Calculated properties

| compound | theory | remark | thermodynamic threshold (T = 0 K) [eV] |
|---|---|---|---|
| gas-phase dissociative ionization e⁻ + WCl5(OEt) → WCl5⁺ + OEt + 2 e⁻ | B2GP-PLYP-D3(BJ)//ωB97X-D3(BJ) | not checked against measurements; a structure keeps a stray imaginary mode | 11.53 |